First-principles data

PBEsol on HSE06 geometries predicts that interstitial hydrogen (H(i)) in HfO2 (space group Pca21, orthorhombic) (charge 0, spin 1/2, about C1 symmetry, nucleus: Hf with 7 O at 2.08 to 2.25 Å and 1 H at 2.54 Å, 2.54 Å from the atom with the most spin) (remark: hardly checked against measurements for such a metal; this charge is never the stable one; the electron may be partly the host's own; the orbital term is left out, and may be large; the isotropic part lacks core polarization) has an isotropic component of the ¹⁷⁷Hf hyperfine tensor of 12.8 MHz and an axial part (A∥ − A_iso)/2 of the ¹⁷⁷Hf hyperfine tensor of 9.24 MHz.